| formula | space group | method | result |
|---|---|---|---|
| lanthanum tin selenide La6SnSe5 | C2/m, no. 12 | r2SCAN+rVV10 | unscreened free-carrier plasma energy ħω_p 3.65 eV; minimum unscreened ħω_p over polarizations 3.54 eV; lowest plasmon energy ħω_pl 1.38 eV; above-plasmon transparency window width 0.00 eV; solar absorptance αs (opaque) 57 %; T_vis of a 10 nm film 56 % |
| Y-Au-Zn compound YAu2Zn3 | C2/m, no. 12 | DFT (r2SCAN) | unscreened free-carrier plasma energy ħω_p 4.62 eV; minimum unscreened ħω_p over polarizations 3.34 eV; lowest plasmon energy ħω_pl 12.77 eV; −Re(ε)/Im(ε) at a wavelength of 633 nm 0.80; solar absorptance αs (opaque) 31 %; T_vis of a 10 nm film 29 % |
| La-Au-In-Al compound La2Au4InAl3 | P-4m2, no. 115 | DFT (r2SCAN) | unscreened free-carrier plasma energy ħω_p 4.86 eV; minimum unscreened ħω_p over polarizations 3.66 eV; lowest plasmon energy ħω_pl 11.61 eV; −Re(ε)/Im(ε) at a wavelength of 633 nm 0.26; solar absorptance αs (opaque) 39 %; T_vis of a 10 nm film 30 % |
| Hf-Co-In compound HfCoIn5 | P4/mmm, no. 123 | DFT (r2SCAN) | unscreened free-carrier plasma energy ħω_p 4.54 eV; minimum unscreened ħω_p over polarizations 3.06 eV; lowest plasmon energy ħω_pl 12.68 eV; solar absorptance αs (opaque) 42 %; T_vis of a 10 nm film 16 %; spectral width of the hyperbolic regime 0.00 eV |
| platinum gold boride Pt2AuB | R-3m, no. 166 | DFT (r2SCAN) | unscreened free-carrier plasma energy ħω_p 4.47 eV; minimum unscreened ħω_p over polarizations 3.28 eV; lowest plasmon energy ħω_pl 20.76 eV; −Re(ε)/Im(ε) at a wavelength of 633 nm 0.10; solar absorptance αs (opaque) 43 %; T_vis of a 10 nm film 25 % |
| platinum palladium antimonide Pt2PdSb | P4/mmm, no. 123 | DFT (r2SCAN) | unscreened free-carrier plasma energy ħω_p 4.44 eV; minimum unscreened ħω_p over polarizations 3.97 eV; lowest plasmon energy ħω_pl 13.87 eV; solar absorptance αs (opaque) 45 %; T_vis of a 10 nm film 10 %; spectral width of the hyperbolic regime 0.00 eV |
| Ca-Sc-Zn compound CaScZn4 | F-43m, no. 216 | DFT (r2SCAN) | unscreened free-carrier plasma energy ħω_p 4.91 eV; lowest plasmon energy ħω_pl 12.19 eV; −Re(ε)/Im(ε) at a wavelength of 633 nm 1.5; solar absorptance αs (opaque) 32 %; T_vis of a 10 nm film 45 %; average interband contribution to Im(ε) in the 800–2500 nm range 42 |
| silver palladium sulfide AgPdS4 | P2/c, no. 13 | DFT (r2SCAN) | unscreened free-carrier plasma energy ħω_p 2.41 eV; minimum unscreened ħω_p over polarizations 1.71 eV; lowest plasmon energy ħω_pl 1.04 eV; above-plasmon transparency window width 0.00 eV; solar absorptance αs (opaque) 65 %; T_vis of a 10 nm film 45 % |
| YRhGaAl4 | P4/mmm | DFT (r2SCAN) | unscreened free-carrier plasma energy ħω_p 4.89 eV; minimum unscreened ħω_p over polarizations 3.72 eV; lowest plasmon energy ħω_pl 15.72 eV; solar absorptance αs (opaque) 44 %; T_vis of a 10 nm film 22 %; spectral width of the hyperbolic regime 0.00 eV |
| ThSiH | Cmcm, no. 63 | DFT (r2SCAN) | unscreened free-carrier plasma energy ħω_p 5.05 eV; minimum unscreened ħω_p over polarizations 4.16 eV; lowest plasmon energy ħω_pl 15.61 eV; −Re(ε)/Im(ε) at a wavelength of 633 nm 0.23; solar absorptance αs (opaque) 42 %; T_vis of a 10 nm film 36 % |
| CaIn2Sb | I-4m2 | r2SCAN+rVV10 | unscreened free-carrier plasma energy ħω_p 4.71 eV; minimum unscreened ħω_p over polarizations 4.47 eV; lowest plasmon energy ħω_pl 12.47 eV; −Re(ε)/Im(ε) at a wavelength of 633 nm 0.36; solar absorptance αs (opaque) 30 %; T_vis of a 10 nm film 16 % |
| Ti5GeSb2 | I4/mcm, no. 140 | DFT (r2SCAN) | unscreened free-carrier plasma energy ħω_p 2.39 eV; minimum unscreened ħω_p over polarizations 1.93 eV; lowest plasmon energy ħω_pl 18.74 eV; solar absorptance αs (opaque) 47 %; T_vis of a 10 nm film 32 %; spectral width of the hyperbolic regime 0.00 eV |
| Y2Ag2Zn15 | R-3m | DFT (r2SCAN) | unscreened free-carrier plasma energy ħω_p 4.30 eV; minimum unscreened ħω_p over polarizations 3.97 eV; lowest plasmon energy ħω_pl 11.84 eV; −Re(ε)/Im(ε) at a wavelength of 633 nm 0.09; solar absorptance αs (opaque) 33 %; T_vis of a 10 nm film 20 % |
| Zr-Ti-Ag compound Zr2TiAg | P4/mmm, no. 123 | DFT (r2SCAN) | unscreened free-carrier plasma energy ħω_p 3.26 eV; minimum unscreened ħω_p over polarizations 2.43 eV; lowest plasmon energy ħω_pl 13.74 eV; −Re(ε)/Im(ε) at a wavelength of 633 nm 0.49; solar absorptance αs (opaque) 36 %; T_vis of a 10 nm film 21 % |
| Ca-Pd-Au-Al compound Ca2PdAu3Al4 | P-4m2, no. 115 | DFT (r2SCAN) | unscreened free-carrier plasma energy ħω_p 5.04 eV; minimum unscreened ħω_p over polarizations 3.45 eV; lowest plasmon energy ħω_pl 11.55 eV; −Re(ε)/Im(ε) at a wavelength of 633 nm 1.1; solar absorptance αs (opaque) 28 %; T_vis of a 10 nm film 34 % |
| La6As3Se2S | C2/m | r2SCAN+rVV10 | unscreened free-carrier plasma energy ħω_p 4.03 eV; minimum unscreened ħω_p over polarizations 3.94 eV; lowest plasmon energy ħω_pl 1.48 eV; above-plasmon transparency window width 0.50 eV; solar absorptance αs (opaque) 58 %; T_vis of a 10 nm film 66 % |
| Mg-Rh-Pd compound Mg3RhPd | Cmcm, no. 63 | DFT (r2SCAN) | unscreened free-carrier plasma energy ħω_p 5.00 eV; minimum unscreened ħω_p over polarizations 4.84 eV; lowest plasmon energy ħω_pl 7.70 eV; −Re(ε)/Im(ε) at a wavelength of 633 nm 0.54; solar absorptance αs (opaque) 35 %; T_vis of a 10 nm film 32 % |
| strontium platinum aluminum germanide Sr3PtAl3Ge2 | P-62m, no. 189 | DFT (r2SCAN) | unscreened free-carrier plasma energy ħω_p 2.84 eV; minimum unscreened ħω_p over polarizations 2.14 eV; lowest plasmon energy ħω_pl 13.40 eV; solar absorptance αs (opaque) 49 %; T_vis of a 10 nm film 23 %; spectral width of the hyperbolic regime 0.00 eV |
| manganese cobalt rhodium antimonide MnCoRhSb | F-43m, no. 216 | DFT (r2SCAN) | unscreened free-carrier plasma energy ħω_p 5.03 eV; lowest plasmon energy ħω_pl 1.23 eV; above-plasmon transparency window width 0.00 eV; solar absorptance αs (opaque) 51 %; T_vis of a 10 nm film 21 %; average interband contribution to Im(ε) in the 800–2500 nm range 4.8 |
| gold lead antimonide AuPbSb | P6_3mc, no. 186 | r2SCAN+rVV10 | unscreened free-carrier plasma energy ħω_p 3.52 eV; lowest plasmon energy ħω_pl 12.69 eV; −Re(ε)/Im(ε) at a wavelength of 633 nm 0.18; solar absorptance αs (opaque) 38 %; T_vis of a 10 nm film 16 %; spectral width of the hyperbolic regime 0.00 eV |
| Y-Ag-Al compound YAg2Al | Fm-3m, no. 225 | DFT (r2SCAN) | unscreened free-carrier plasma energy ħω_p 4.92 eV; lowest plasmon energy ħω_pl 12.54 eV; solar absorptance αs (opaque) 44 %; T_vis of a 10 nm film 23 %; average interband contribution to Im(ε) in the 800–2500 nm range 21 |
| Ag-Au compound AgAu5 | P-62m, no. 189 | DFT (r2SCAN) | unscreened free-carrier plasma energy ħω_p 8.28 eV; minimum unscreened ħω_p over polarizations 8.16 eV; lowest plasmon energy ħω_pl 22.39 eV; −Re(ε)/Im(ε) at a wavelength of 633 nm 3.6; solar absorptance αs (opaque) 20 %; T_vis of a 10 nm film 54 % |
| Mg-Au-Ga compound Mg3Au3Ga8 | Immm, no. 71 | DFT (r2SCAN) | unscreened free-carrier plasma energy ħω_p 4.77 eV; minimum unscreened ħω_p over polarizations 4.12 eV; lowest plasmon energy ħω_pl 13.86 eV; −Re(ε)/Im(ε) at a wavelength of 633 nm 0.37; solar absorptance αs (opaque) 30 %; T_vis of a 10 nm film 11 % |
| Rh-Ir-Al compound RhIr2Al8 | Immm, no. 71 | DFT (r2SCAN) | unscreened free-carrier plasma energy ħω_p 3.69 eV; minimum unscreened ħω_p over polarizations 3.08 eV; lowest plasmon energy ħω_pl 19.08 eV; solar absorptance αs (opaque) 47 %; T_vis of a 10 nm film 32 %; spectral width of the hyperbolic regime 0.00 eV |